DFT (PBE) gives ordered Mg0.6Zn0.4O in I4/mmm, #139 (under 20 GPa) a reciprocal of the direction-averaged inverse hole effective mass of 0.822 m_e.